{"formula": "AbA CaC AbA stacked MoSe2/MoSe2/WSe2 heterostructure with WSe2 on top", "case": "registry given bottom first, anions in caps, strained to a shared lattice constant a", "xc": "HSE06-D3(BJ) on r2SCAN+rVV10 geometries", "remark": "not checked against measurements", "electrostatic potential jump from the vacuum below to the vacuum above [mV]": 29.7, "P_2D (out of plane, positive upward) [pC/m]": 0.263}
{"formula": "the gas-phase ion-pair formation e⁻ + SeMe(iPr) → Se(iPr)⁻ + CH3⁺ + e⁻", "xc": "CCSD(T)//ωB97X-D3(BJ)", "remark": "not checked against measurements", "0 K thermochemical threshold energy [eV]": 10.56}
{"formula": "gas-phase dissociative electron attachment e⁻ + Si(SiMe3)F2 → SiF2 + SiMe3⁻", "xc": "ωB97M-V//ωB97X-D3(BJ)", "remark": "not checked against measurements", "0 K thermochemical threshold energy [eV]": 0.35}
{"formula": "gas-phase dissociation SiH3(OtBu) → SiH3 + OtBu", "xc": "CCSD(T)//ωB97X-D3(BJ)", "remark": "not checked against measurements", "energy required to break the bond at T = 0 K [eV]": 4.79}